DFT results

beta-gallia (#12), Pt_Ga center, octahedral Ga site, +1 charge state by hybrid DFT (HSE06) → separation between the platinum atom and each of its 4 nearest oxygen atoms 1.99 Å, harmonic platinum–oxygen stretch constant for the 4 closest oxygen atoms 14.3 eV/Å², platinum–oxygen separation for the 5th to 6th closest neighbouring oxygen atoms 2.02 Å, k_stretch(Pt–O) for the 5th–6th nearest O 11.7 eV/Å²
α-Al2O3 (R-3c), Pt on Al's site, charge +1 by DFT (r2SCAN) → separation between the platinum atom and each of its 3 nearest oxygen atoms 1.99 Å, harmonic platinum–oxygen stretch constant for the 3 closest oxygen atoms 16.5 eV/Å², platinum–oxygen separation for the 4th to 6th closest neighbouring oxygen atoms 2.00 Å, k_stretch(Pt–O) for the 4th–6th nearest O 15.2 eV/Å²